Relaxed structures from a DFT study of Cr on Ge's site in GeO2 (P42/mnm)

They can include metastable forms and reference structures, such as a clean host or a free molecule. Learned potentials proposed many of the starting structures, and made any amorphous part.

A periodic cell (CrGe47O96, charge +1, net moment 1 μB), relaxed in HSE06:
144
Lattice="0 8.8155 8.5845 8.8155 0 -8.5845 0 8.8155 -8.5845" pbc="T T T"
O 7.479 7.463 -14.311
Ge 8.809 8.822 -14.296
O 7.972 5.268 -12.882
Ge 6.612 6.614 -12.876
O 5.265 7.964 -12.877
O 7.964 9.667 -12.871
O 7.466 7.465 -11.446
Ge 4.408 8.816 -11.447
O 5.758 10.165 -11.446
O 7.466 11.874 -11.446
O 7.959 5.259 -10.014
Ge 6.612 6.61 -10.015
O 5.251 7.956 -10.009
O 3.548 9.659 -10.009
O 7.961 9.67 -10.013
Ge 6.612 11.02 -10.022
O 5.262 12.369 -10.013
O 7.973 14.083 -10.009
O 7.463 3.055 -8.582
O 5.745 5.761 -8.58
O 3.044 7.452 -8.556
O 7.461 7.464 -8.584
Ge 4.432 8.84 -8.582
O 1.353 10.152 -8.58
O 5.762 10.17 -8.585
O 3.056 11.868 -8.584
O 7.461 11.869 -8.585
Ge 4.408 13.223 -8.583
Ge 8.792 13.2 -8.582
O 5.763 14.575 -8.584
O 7.479 16.278 -8.58
O 7.975 0.841 -7.153
Ge 6.612 2.204 -7.153
O 5.249 3.567 -7.153
O 3.526 5.29 -7.153
O 7.958 5.259 -7.153
Cr 2.204 6.612 -7.153
Ge 6.616 6.61 -7.153
O 0.882 7.934 -7.153
O 5.259 7.964 -7.153
O 3.556 9.667 -7.153
O 7.96 9.672 -7.153
Ge 2.202 11.024 -7.153
Ge 6.612 11.02 -7.153
O 5.264 12.368 -7.153
O 7.964 14.076 -7.153
Ge 6.608 15.43 -7.153
O 1.363 5.772 -5.751
O 3.044 7.452 -5.751
O 5.76 1.353 -5.724
O 3.055 3.071 -5.727
O 7.463 3.055 -5.724
Ge 4.414 4.402 -5.712
O 5.745 5.761 -5.727
O 7.461 7.464 -5.722
Ge 4.432 8.84 -5.725
O 1.353 10.152 -5.727
O 5.762 10.17 -5.721
O 3.056 11.868 -5.722
O 7.461 11.869 -5.721
Ge 4.408 13.223 -5.724
Ge 8.792 13.2 -5.725
O 5.763 14.575 -5.722
O 3.556 0.857 -4.293
Ge 2.206 2.204 -4.292
Ge 6.612 2.204 -4.292
O 0.86 3.565 -4.298
O 5.259 3.557 -4.287
O 3.546 5.27 -4.299
O 7.959 5.259 -4.293
Ge 2.204 6.612 -4.269
Ge 6.612 6.61 -4.292
O 0.862 7.954 -4.299
O 5.251 7.956 -4.298
O 3.548 9.659 -4.298
O 7.961 9.67 -4.294
Ge 2.202 11.02 -4.292
Ge 6.612 11.02 -4.285
O 0.852 12.367 -4.293
O 5.262 12.369 -4.294
O 3.554 14.077 -4.294
O 3.057 3.059 -2.861
Ge 0 4.408 -2.86
Ge 4.407 4.409 -2.854
O 1.35 5.758 -2.856
O 5.757 5.759 -2.861
O 3.058 7.466 -2.856
O 7.466 7.465 -2.861
Ge 0.001 8.815 -2.854
Ge 4.408 8.816 -2.86
O 1.351 10.165 -2.861
O 5.758 10.166 -2.861
O 3.057 11.874 -2.861
O 7.466 11.874 -2.861
Ge 0 13.223 -2.862
Ge 4.407 13.225 -2.868
O 1.35 14.573 -2.866
O 5.757 14.574 -2.861
O 3.058 16.281 -2.866
Ge 2.204 15.427 -1.453
Ge 2.202 2.204 -1.43
O 0.851 3.551 -1.429
O 3.554 5.262 -1.428
Ge 2.204 6.612 -1.421
Ge 6.612 6.614 -1.43
O 0.854 7.962 -1.428
O 5.265 7.964 -1.429
O 3.556 9.672 -1.429
O 7.964 9.667 -1.435
Ge 2.206 11.019 -1.43
Ge 6.612 11.02 -1.43
O 0.86 12.38 -1.424
O 5.259 12.373 -1.435
O 3.546 14.085 -1.423
O 0.862 16.769 -1.423
Ge 0 4.408 0.001
O 1.35 5.758 0.003
O 3.058 7.466 0.003
Ge 0 8.816 0.002
Ge 4.408 8.815 0.001
Ge 8.809 8.822 -0.01
O 1.352 10.171 0
O 5.76 10.168 0.002
O 3.055 11.887 0.005
Ge 4.414 13.217 -0.01
O 1.364 14.587 0.029
O 0.851 3.551 1.431
O 3.556 5.26 1.431
Ge 2.204 6.612 1.431
O 0.852 7.964 1.431
O 5.265 7.965 1.431
O 3.557 9.673 1.431
Ge 2.206 11.016 1.431
O 0.852 12.372 1.431
Ge 0 4.408 2.861
O 1.35 5.758 2.86
O 3.058 7.466 2.86
Ge 0 8.816 2.86
Ge 4.408 8.815 2.861
O 1.352 10.171 2.862
Ge 2.204 6.612 4.284
O 0.854 7.962 4.291
Ge 0.001 8.815 5.717
O 1.351 10.165 5.723

A periodic cell (CrGe47O96, net moment 2 μB), relaxed in HSE06:
144
Lattice="0 8.8155 8.5845 8.8155 0 -8.5845 0 8.8155 -8.5845" pbc="T T T"
O 7.47 7.463 -14.309
Ge 6.613 6.611 -12.876
O 5.263 7.963 -12.878
O 7.961 9.67 -12.876
O 7.466 7.465 -11.446
Ge 4.408 8.816 -11.447
O 5.759 10.167 -11.446
O 7.465 11.873 -11.446
O 7.96 5.261 -10.013
Ge 6.61 6.613 -10.015
O 5.265 7.965 -10.018
O 3.557 9.673 -10.018
O 7.962 9.669 -10.014
Ge 6.612 11.02 -10.014
O 5.261 12.37 -10.014
O 7.958 14.075 -10.018
O 7.464 3.057 -8.583
O 5.753 5.761 -8.582
O 3.062 7.47 -8.602
O 7.464 7.465 -8.584
Ge 4.406 8.814 -8.586
O 1.353 10.161 -8.582
O 5.758 10.166 -8.584
O 7.465 11.873 -8.584
O 7.47 16.278 -8.582
O 7.966 0.85 -7.153
Ge 6.611 2.204 -7.153
O 5.257 3.559 -7.153
O 3.543 5.273 -7.153
O 7.96 5.261 -7.153
Cr 2.204 6.612 -7.153
Ge 6.61 6.614 -7.153
O 0.865 7.951 -7.153
O 5.261 7.963 -7.153
O 3.555 9.669 -7.153
O 7.962 9.669 -7.153
Ge 2.206 11.018 -7.153
Ge 6.612 11.02 -7.153
O 5.261 12.37 -7.153
O 7.962 14.077 -7.153
Ge 6.613 15.425 -7.153
O 5.759 1.351 -5.724
O 3.055 3.063 -5.724
O 7.464 3.057 -5.724
Ge 4.408 4.408 -5.719
O 1.346 5.754 -5.705
O 5.753 5.761 -5.724
O 3.062 7.47 -5.704
O 7.464 7.465 -5.722
Ge 0 8.816 -5.719
Ge 4.406 8.814 -5.72
O 1.353 10.161 -5.724
O 5.758 10.166 -5.722
O 3.056 11.872 -5.722
O 7.465 11.873 -5.722
Ge 4.408 13.223 -5.723
O 5.759 14.575 -5.722
O 3.555 0.856 -4.294
Ge 2.203 2.205 -4.291
Ge 6.612 2.204 -4.291
O 5.262 3.554 -4.291
O 3.555 5.261 -4.29
O 7.96 5.261 -4.294
Ge 2.204 6.612 -4.288
Ge 6.61 6.613 -4.291
O 0.853 7.963 -4.29
O 5.265 7.965 -4.288
O 3.557 9.673 -4.288
O 7.962 9.669 -4.292
Ge 2.205 11.019 -4.291
Ge 6.612 11.02 -4.292
O 0.853 12.368 -4.294
O 5.261 12.37 -4.292
O 3.555 14.077 -4.293
O 7.958 14.075 -4.288
O 3.057 3.059 -2.861
Ge 0 4.408 -2.859
Ge 4.408 4.408 -2.86
O 1.35 5.758 -2.855
O 5.757 5.759 -2.861
O 3.058 7.466 -2.855
O 7.466 7.465 -2.861
Ge 0 8.816 -2.86
Ge 4.408 8.816 -2.859
O 1.351 10.165 -2.861
O 5.759 10.167 -2.86
O 3.057 11.874 -2.861
O 7.465 11.873 -2.86
Ge 0 13.223 -2.863
Ge 4.408 13.223 -2.862
O 1.35 14.574 -2.866
O 5.757 14.575 -2.861
O 3.058 16.281 -2.866
Ge 2.205 2.203 -1.431
O 0.853 3.552 -1.428
O 3.555 5.261 -1.429
Ge 2.204 6.612 -1.428
Ge 6.613 6.611 -1.431
O 0.853 7.963 -1.428
O 5.263 7.963 -1.428
O 3.555 9.672 -1.428
O 7.961 9.67 -1.43
Ge 2.203 11.021 -1.431
Ge 6.612 11.02 -1.43
O 0.851 12.366 -1.434
O 5.262 12.37 -1.43
O 3.555 14.076 -1.432
Ge 2.204 15.427 -1.434
O 0.853 16.779 -1.432
O 3.056 3.057 0.001
Ge 0 4.408 0.001
Ge 4.408 4.408 0.001
O 1.35 5.758 0.002
O 5.759 5.759 0.001
O 3.057 7.466 0.002
Ge 0 8.816 0.001
Ge 4.408 8.816 0.001
O 1.351 10.167 0.001
O 5.759 10.167 0.002
O 3.055 11.879 0.002
Ge 0.001 13.225 -0.002
Ge 4.408 13.224 -0.003
O 1.346 14.569 -0.018
O 0.853 3.553 1.431
O 3.554 5.261 1.431
Ge 2.204 6.612 1.431
O 0.853 7.962 1.431
O 5.263 7.963 1.431
O 3.555 9.671 1.431
Ge 2.201 11.021 1.431
O 0.853 12.37 1.431
Ge 0 4.408 2.861
O 1.35 5.758 2.861
O 3.057 7.466 2.861
Ge 0 8.816 2.862
Ge 4.408 8.816 2.861
O 1.351 10.167 2.862
Ge 0.001 13.225 2.864
Ge 2.204 6.612 4.291
O 0.853 7.963 4.291
O 0.851 12.366 4.296
Ge 0 8.816 5.722
O 1.351 10.165 5.724
Ge 0 8.816 8.581

A periodic cell (CrGe47O96, charge -1, net moment 3 μB), relaxed in HSE06:
144
Lattice="0 8.8155 8.5845 8.8155 0 -8.5845 0 8.8155 -8.5845" pbc="T T T"
O 7.467 7.469 -14.306
O 5.263 7.963 -12.877
O 7.961 9.67 -12.877
Ge 8.795 4.388 -11.438
O 7.467 7.469 -11.447
Ge 4.406 8.814 -11.447
O 5.758 10.166 -11.447
O 7.465 11.873 -11.447
O 7.974 5.281 -10.003
Ge 6.616 6.612 -10.014
O 5.263 7.963 -10.017
O 3.555 9.671 -10.017
O 7.963 9.668 -10.016
Ge 6.612 11.02 -10.014
O 5.26 12.371 -10.016
O 7.96 14.076 -10.017
O 7.465 3.058 -8.574
O 5.76 5.757 -8.586
O 3.056 7.464 -8.586
O 7.463 7.467 -8.583
Ge 4.408 8.817 -8.587
O 5.758 10.166 -8.594
O 3.059 11.871 -8.583
O 7.465 11.873 -8.594
Ge 4.408 13.224 -8.58
O 5.76 14.572 -8.583
O 7.963 0.853 -7.152
Ge 6.612 2.204 -7.154
O 5.26 3.556 -7.152
O 3.555 5.261 -7.156
O 7.96 5.261 -7.152
Ge 6.608 6.612 -7.154
O 5.249 7.943 -7.166
O 0.853 7.963 -7.156
O 3.535 9.657 -7.166
O 7.97 9.661 -7.158
Ge 2.204 11.016 -7.154
O 5.253 12.378 -7.158
O 7.974 14.097 -7.166
Ge 6.616 15.428 -7.154
Ge 2.204 6.612 -7.149
Ge 6.612 11.02 -7.147
O 5.737 10.146 -5.788
O 7.486 11.894 -5.788
O 5.758 1.351 -5.721
O 3.06 3.06 -5.722
O 7.465 3.057 -5.721
Ge 4.407 4.409 -5.724
O 1.348 5.756 -5.722
O 5.756 5.755 -5.722
O 3.06 7.468 -5.722
O 7.465 7.456 -5.727
Ge 0 8.815 -5.724
Ge 4.428 8.836 -5.731
O 1.347 10.164 -5.722
O 3.048 11.873 -5.727
Ge 4.407 13.225 -5.715
Ge 8.795 13.203 -5.731
O 5.758 14.583 -5.727
O 3.555 0.856 -4.292
Ge 6.612 2.204 -4.292
O 5.262 3.554 -4.292
O 3.556 5.26 -4.292
O 7.96 5.261 -4.292
Ge 2.204 6.612 -4.292
Ge 6.607 6.619 -4.292
O 0.852 7.964 -4.292
O 5.263 7.964 -4.292
O 7.999 9.633 -4.292
O 3.556 9.671 -4.292
Ge 2.211 11.015 -4.292
Cr 6.612 11.02 -4.292
O 0.853 12.368 -4.292
O 5.225 12.407 -4.292
O 3.534 14.097 -4.292
O 7.96 14.076 -4.292
Ge 6.616 15.421 -4.292
O 3.06 3.06 -2.862
Ge 4.407 4.408 -2.861
O 1.348 5.756 -2.862
O 5.756 5.755 -2.862
O 3.06 7.468 -2.862
O 7.465 7.456 -2.858
Ge 0 8.815 -2.861
Ge 4.428 8.836 -2.853
O 1.347 10.164 -2.862
O 3.048 11.873 -2.858
Ge 0.002 13.225 -2.862
Ge 4.407 13.225 -2.869
O 1.348 14.571 -2.857
O 5.758 14.583 -2.858
O 3.06 16.283 -2.857
O 5.737 10.146 -2.796
O 7.486 11.894 -2.796
Ge 2.204 2.208 -1.43
O 0.873 3.567 -1.419
O 3.555 5.261 -1.428
Ge 2.204 6.612 -1.435
Ge 6.608 6.612 -1.43
O 5.249 7.943 -1.419
O 0.853 7.963 -1.428
O 3.535 9.657 -1.419
O 7.97 9.661 -1.427
Ge 2.204 11.016 -1.43
Ge 6.612 11.02 -1.438
O 0.853 12.368 -1.432
O 5.253 12.378 -1.427
O 3.551 14.08 -1.434
Ge 2.204 15.427 -1.43
O 0.857 16.775 -1.434
O 1.348 1.352 -0.001
Ge -0.001 4.407 0.002
O 1.352 5.76 0.002
O 3.056 7.464 0.002
O 7.463 7.467 -0.001
Ge 0 8.816 0.005
Ge 4.408 8.817 0.002
O 1.348 10.168 0.001
O 5.758 10.166 0.01
O 3.059 11.871 -0.001
Ge -0.001 13.223 -0.002
Ge 4.408 13.224 -0.005
O 1.352 14.575 -0.002
O 0.853 3.553 1.433
O 3.551 5.265 1.434
Ge 2.204 6.612 1.43
O 0.857 7.959 1.434
O 5.263 7.963 1.433
O 3.555 9.671 1.433
Ge 2.204 11.024 1.43
O 0.873 12.382 1.419
Ge 0.002 4.41 2.862
O 1.348 5.756 2.857
O 3.06 7.468 2.857
Ge 0.001 8.815 2.869
Ge 4.406 8.814 2.862
O 1.36 10.166 2.858
Ge 2.204 6.612 4.292
O 0.874 7.942 4.292
Ge 2.197 11.024 4.292
O 0.852 12.369 4.292
Ge 0.001 8.815 5.715
O 1.36 10.167 5.727
Ge 0 8.816 8.58

A periodic cell (CrGe47O96, charge +1, net moment 1 μB), relaxed in DD-r2SCAN (24.9% exact exchange):
144
Lattice="0 8.7384 8.5328 8.7384 0 -8.5328 0 8.7384 -8.5328" pbc="T T T"
O 7.415 7.4 -14.224
Ge 8.729 8.747 -14.208
O 7.899 5.224 -12.803
Ge 6.553 6.556 -12.798
O 5.221 7.892 -12.799
O 7.891 9.586 -12.792
Ge 8.737 4.369 -11.374
O 7.403 7.402 -11.376
Ge 4.369 8.739 -11.377
O 5.704 10.074 -11.376
O 7.402 11.773 -11.375
Ge 8.737 13.107 -11.377
O 7.886 5.216 -9.952
Ge 6.553 6.552 -9.954
O 7.888 9.588 -9.952
Ge 6.553 10.923 -9.96
O 5.218 12.258 -9.952
O 5.207 7.884 -9.948
O 3.514 9.578 -9.948
O 7.899 13.962 -9.948
O 7.4 3.031 -8.53
O 5.691 5.708 -8.527
O 3.021 7.391 -8.509
O 7.397 7.402 -8.532
Ge 8.737 8.739 -8.53
Ge 4.391 8.761 -8.529
O 1.338 10.061 -8.527
O 5.708 10.079 -8.532
O 3.031 11.767 -8.532
O 7.398 11.768 -8.532
Ge 4.369 13.108 -8.53
Ge 8.715 13.085 -8.529
O 5.709 14.445 -8.532
O 7.415 16.139 -8.527
O 7.9 0.838 -7.109
Ge 6.553 2.185 -7.109
O 5.206 3.532 -7.109
O 3.494 5.244 -7.109
O 7.885 5.215 -7.109
Cr 2.183 6.554 -7.109
Ge 6.557 6.552 -7.109
O 0.874 7.864 -7.109
O 5.214 7.891 -7.109
O 3.52 9.584 -7.109
O 7.887 9.589 -7.109
Ge 2.182 10.927 -7.109
Ge 6.553 10.923 -7.109
O 5.219 12.257 -7.109
O 7.892 13.956 -7.109
Ge 6.549 15.294 -7.109
O 5.707 1.339 -5.689
O 3.03 3.047 -5.691
O 7.4 3.031 -5.689
Ge 4.377 4.362 -5.676
O 1.346 5.717 -5.71
O 5.691 5.708 -5.691
O 3.021 7.392 -5.709
O 7.397 7.402 -5.687
Ge 8.737 8.739 -5.689
Ge 4.391 8.761 -5.689
O 1.338 10.061 -5.691
O 5.708 10.079 -5.686
O 3.031 11.767 -5.687
O 7.398 11.768 -5.686
Ge 4.369 13.108 -5.689
Ge 8.715 13.085 -5.689
O 5.709 14.445 -5.687
O 3.522 0.852 -4.266
Ge 2.186 2.185 -4.265
Ge 6.553 2.185 -4.265
O 0.854 3.531 -4.271
O 5.215 3.523 -4.26
O 3.512 5.226 -4.272
O 7.886 5.216 -4.266
Ge 6.553 6.552 -4.265
O 0.855 7.883 -4.272
O 5.207 7.884 -4.27
O 3.514 9.578 -4.271
O 7.888 9.588 -4.267
Ge 2.182 10.923 -4.265
Ge 6.553 10.923 -4.259
O 0.846 12.256 -4.266
O 5.218 12.258 -4.267
O 3.52 13.957 -4.267
Ge 2.184 6.554 -4.241
O 3.032 3.035 -2.843
Ge 4.367 4.371 -2.836
O 1.335 5.705 -2.837
O 5.703 5.706 -2.843
O 3.033 7.404 -2.837
O 7.403 7.402 -2.843
Ge 0 8.738 -2.836
Ge 4.369 8.74 -2.841
O 1.336 10.074 -2.843
O 5.704 10.074 -2.843
O 3.032 11.773 -2.843
O 7.402 11.773 -2.843
Ge 4.367 13.109 -2.85
O 1.335 14.443 -2.848
O 5.703 14.444 -2.843
O 3.033 16.142 -2.848
Ge 2.182 2.185 -1.421
O 0.846 3.517 -1.42
O 3.52 5.219 -1.419
Ge 2.184 6.554 -1.411
Ge 6.553 6.556 -1.421
O 0.848 7.89 -1.419
O 5.221 7.892 -1.42
O 3.522 9.591 -1.419
O 7.891 9.586 -1.426
Ge 2.186 10.923 -1.421
Ge 6.553 10.924 -1.421
O 0.854 12.269 -1.415
O 5.215 12.261 -1.426
O 3.512 13.964 -1.414
Ge 2.184 15.293 -1.445
O 0.855 16.621 -1.414
Ge -0.001 4.37 0.002
O 1.334 5.705 0.004
O 3.033 7.404 0.004
Ge 4.369 8.739 0.002
Ge 8.729 8.747 -0.011
O 1.336 10.079 0.001
O 5.707 10.077 0.003
O 3.03 11.786 0.006
Ge 4.377 13.1 -0.01
O 1.347 14.455 0.024
O 0.845 3.517 1.423
O 3.521 5.217 1.423
Ge 2.184 6.554 1.423
O 0.846 7.892 1.423
O 5.221 7.893 1.423
O 3.523 9.592 1.423
Ge 2.186 10.92 1.423
O 0.847 12.263 1.423
Ge -0.001 4.37 2.845
O 1.334 5.705 2.843
O 3.033 7.404 2.843
Ge 4.368 8.739 2.845
O 1.336 10.079 2.846
Ge 2.184 6.554 4.258
O 0.848 7.89 4.266
Ge 0 8.738 5.683
O 1.336 10.074 5.69

A periodic cell (CrGe47O96, net moment 2 μB), relaxed in DD-r2SCAN (24.9% exact exchange):
144
Lattice="0 8.7384 8.5328 8.7384 0 -8.5328 0 8.7384 -8.5328" pbc="T T T"
O 7.407 7.401 -14.222
Ge 8.737 8.74 -14.216
Ge 6.554 6.553 -12.798
O 5.22 7.891 -12.801
O 7.889 9.588 -12.798
O 7.403 7.402 -11.376
Ge 4.369 8.739 -11.378
O 5.705 10.075 -11.377
O 7.402 11.771 -11.377
O 7.887 5.217 -9.952
Ge 6.553 6.555 -9.955
O 5.222 7.893 -9.958
O 3.523 9.592 -9.958
O 7.889 9.587 -9.954
Ge 6.553 10.923 -9.954
O 5.218 12.259 -9.954
O 7.885 13.953 -9.958
O 3.039 7.408 -8.555
O 7.402 3.033 -8.531
O 5.7 5.707 -8.531
O 7.401 7.402 -8.532
Ge 4.368 8.738 -8.535
O 1.338 10.07 -8.531
O 5.705 10.075 -8.532
O 7.402 11.772 -8.532
O 7.407 16.139 -8.531
O 7.892 0.846 -7.11
Ge 6.553 2.185 -7.11
O 5.215 3.523 -7.11
O 3.513 5.225 -7.11
O 7.887 5.218 -7.11
Cr 2.184 6.554 -7.11
Ge 6.552 6.556 -7.11
O 0.856 7.883 -7.11
O 5.217 7.89 -7.11
O 3.52 9.586 -7.11
O 7.889 9.587 -7.11
Ge 2.186 10.922 -7.11
Ge 6.553 10.923 -7.11
O 5.217 12.259 -7.11
O 7.89 13.956 -7.11
Ge 6.555 15.29 -7.11
O 5.705 1.337 -5.689
O 3.031 3.038 -5.689
O 7.402 3.033 -5.689
Ge 4.37 4.368 -5.683
O 1.33 5.699 -5.665
O 5.7 5.707 -5.689
O 3.039 7.409 -5.665
O 7.401 7.402 -5.688
Ge 4.368 8.738 -5.685
O 1.338 10.07 -5.689
O 5.705 10.075 -5.688
O 3.032 11.771 -5.688
O 7.402 11.772 -5.688
Ge 4.369 13.108 -5.688
O 5.706 14.444 -5.688
O 3.521 0.851 -4.268
Ge 2.183 2.186 -4.265
Ge 6.553 2.185 -4.265
O 5.218 3.52 -4.265
O 3.521 5.217 -4.263
O 7.887 5.217 -4.268
Ge 2.184 6.554 -4.261
Ge 6.553 6.555 -4.265
O 0.847 7.891 -4.263
O 5.222 7.893 -4.262
O 3.523 9.592 -4.262
O 7.889 9.587 -4.266
Ge 2.185 10.922 -4.265
Ge 6.553 10.923 -4.266
O 0.847 12.257 -4.268
O 5.218 12.259 -4.266
O 3.521 13.956 -4.268
O 7.885 13.953 -4.262
O 3.032 3.035 -2.844
Ge -0.001 4.369 -2.842
Ge 4.369 4.37 -2.842
O 1.335 5.705 -2.837
O 5.704 5.706 -2.844
O 3.033 7.403 -2.837
O 7.403 7.402 -2.843
Ge 0 8.738 -2.842
Ge 4.369 8.739 -2.842
O 1.336 10.073 -2.844
O 5.705 10.075 -2.843
O 3.032 11.773 -2.843
O 7.402 11.771 -2.843
Ge -0.001 13.108 -2.846
Ge 4.369 13.108 -2.845
O 1.335 14.443 -2.85
O 5.704 14.444 -2.843
O 3.033 16.141 -2.85
Ge 2.185 2.184 -1.422
O 0.847 3.518 -1.419
O 3.521 5.218 -1.419
Ge 2.184 6.554 -1.419
Ge 6.554 6.553 -1.422
O 0.848 7.89 -1.419
O 5.22 7.891 -1.419
O 3.521 9.59 -1.419
O 7.889 9.588 -1.422
Ge 2.183 10.924 -1.422
Ge 6.553 10.923 -1.422
O 0.845 12.254 -1.425
O 5.218 12.258 -1.422
O 3.521 13.955 -1.424
Ge 2.184 15.292 -1.426
O 0.847 16.63 -1.424
O 3.032 3.033 0.001
Ge -0.001 4.369 0.002
Ge 4.369 4.369 0.001
O 1.335 5.705 0.002
O 5.706 5.706 0.001
O 3.033 7.403 0.002
Ge -0.001 8.739 0.001
Ge 4.369 8.739 0.002
Ge 8.737 8.74 -0.004
O 1.336 10.075 0.001
O 5.705 10.075 0.001
O 3.031 11.777 0.002
Ge 0 13.108 -0.002
Ge 4.37 13.106 -0.004
O 1.33 14.438 -0.022
O 0.848 3.519 1.423
O 3.52 5.218 1.423
Ge 2.184 6.554 1.423
O 0.848 7.89 1.423
O 5.22 7.89 1.423
O 3.521 9.589 1.423
Ge 2.182 10.924 1.423
O 0.848 12.26 1.423
Ge -0.001 4.369 2.844
O 1.335 5.705 2.843
O 3.033 7.403 2.843
Ge -0.001 8.739 2.845
Ge 4.369 8.739 2.844
O 1.336 10.075 2.845
Ge 0 13.108 2.848
Ge 2.184 6.554 4.264
O 0.848 7.89 4.265
O 0.845 12.254 4.271
Ge 0 8.738 5.688
O 1.336 10.073 5.689

A periodic cell (CrGe47O96, charge -1, net moment 3 μB), relaxed in DD-r2SCAN (24.9% exact exchange):
144
Lattice="0 8.7384 8.5328 8.7384 0 -8.5328 0 8.7384 -8.5328" pbc="T T T"
O 7.403 7.406 -14.219
O 7.888 5.218 -12.798
O 5.219 7.891 -12.798
O 7.888 9.588 -12.798
Ge 8.721 4.353 -11.368
O 7.403 7.406 -11.377
Ge 4.367 8.737 -11.376
O 5.705 10.075 -11.377
O 7.402 11.772 -11.377
Ge 6.557 6.555 -9.953
O 5.219 7.891 -9.955
O 3.521 9.589 -9.955
O 7.89 9.586 -9.955
Ge 6.553 10.923 -9.953
O 5.216 12.26 -9.955
O 7.887 13.956 -9.955
O 7.902 5.239 -9.941
O 7.402 3.034 -8.521
Ge 8.737 4.369 -8.53
O 5.706 5.703 -8.533
O 3.031 7.401 -8.534
O 7.4 7.405 -8.53
Ge 4.369 8.739 -8.534
Ge 8.737 8.739 -8.527
O 5.704 10.075 -8.542
O 3.035 11.77 -8.53
O 7.402 11.772 -8.542
Ge 4.369 13.108 -8.527
Ge 8.737 13.107 -8.534
O 5.706 14.442 -8.53
O 7.89 0.848 -7.108
Ge 6.553 2.185 -7.11
O 5.216 3.522 -7.108
O 3.52 5.218 -7.112
O 7.887 5.217 -7.108
Ge 2.184 6.554 -7.106
Ge 6.549 6.554 -7.11
O 0.848 7.891 -7.112
O 5.204 7.869 -7.122
O 3.499 9.574 -7.122
O 7.897 9.579 -7.114
Ge 2.183 10.92 -7.11
Ge 6.553 10.923 -7.103
O 5.209 12.268 -7.114
O 7.902 13.977 -7.122
Ge 6.557 15.293 -7.11
O 5.682 10.052 -5.757
O 7.424 11.795 -5.757
O 5.705 1.337 -5.686
O 3.036 3.035 -5.686
O 7.401 3.033 -5.686
Ge 4.368 4.37 -5.688
O 1.333 5.704 -5.687
O 5.703 5.702 -5.686
O 3.034 7.405 -5.687
O 7.402 7.393 -5.691
Ge 0 8.738 -5.688
Ge 4.385 8.756 -5.695
O 1.332 10.073 -5.686
O 3.023 11.772 -5.691
Ge 4.367 13.11 -5.68
Ge 8.721 13.091 -5.695
O 5.704 14.454 -5.691
O 3.521 0.851 -4.265
Ge 6.553 2.185 -4.265
O 0.847 3.52 -4.265
O 5.218 3.52 -4.265
O 3.521 5.217 -4.265
O 7.887 5.217 -4.265
Ge 2.184 6.554 -4.265
Ge 6.549 6.561 -4.265
O 0.847 7.891 -4.265
O 5.218 7.891 -4.265
O 7.93 9.547 -4.265
O 3.52 9.588 -4.265
Ge 2.191 10.92 -4.265
Cr 6.553 10.923 -4.265
O 0.847 12.257 -4.265
O 5.177 12.3 -4.265
O 3.499 13.978 -4.265
Ge 6.557 15.286 -4.265
Ge 4.367 13.11 -2.85
O 3.036 3.035 -2.844
Ge 4.368 4.37 -2.842
O 1.333 5.704 -2.844
O 5.703 5.702 -2.844
O 3.034 7.405 -2.844
O 7.402 7.393 -2.839
Ge 0 8.738 -2.842
Ge 4.385 8.756 -2.835
O 1.332 10.073 -2.844
O 5.682 10.052 -2.774
O 3.023 11.772 -2.839
O 7.424 11.795 -2.774
Ge 0.001 13.109 -2.844
O 1.333 14.441 -2.838
O 5.704 14.454 -2.839
O 3.035 16.144 -2.838
Ge 2.184 2.189 -1.42
O 0.869 3.534 -1.408
O 3.52 5.218 -1.418
Ge 2.184 6.554 -1.424
Ge 6.549 6.554 -1.42
O 0.848 7.89 -1.418
O 5.204 7.869 -1.408
O 3.499 9.574 -1.408
O 7.897 9.579 -1.416
Ge 2.183 10.92 -1.42
Ge 6.553 10.923 -1.428
O 0.847 12.257 -1.422
O 5.209 12.268 -1.416
O 3.517 13.96 -1.423
Ge 2.184 15.293 -1.421
O 0.851 16.625 -1.423
O 1.333 1.338 0
O 1.337 5.707 0.004
O 3.031 7.401 0.004
O 7.4 7.405 0
Ge 4.369 8.739 0.003
Ge 8.737 8.739 -0.004
O 1.333 10.077 0.003
O 5.704 10.075 0.011
O 3.035 11.77 0
Ge 4.369 13.108 -0.004
O 1.337 14.445 -0.001
O 0.847 3.519 1.425
O 3.517 5.221 1.426
Ge 2.184 6.554 1.423
O 0.851 7.887 1.426
O 5.219 7.891 1.425
O 3.521 9.589 1.425
Ge 2.184 10.927 1.423
O 0.869 12.272 1.411
Ge 0.001 4.371 2.846
O 1.333 5.703 2.841
O 3.035 7.405 2.841
Ge 4.367 8.737 2.846
O 1.345 10.075 2.841
Ge 0.001 8.737 2.853
Ge 2.184 6.554 4.268
O 0.869 7.869 4.268
Ge 2.177 10.927 4.268
Ge 0.001 8.737 5.683
O 1.345 10.075 5.694
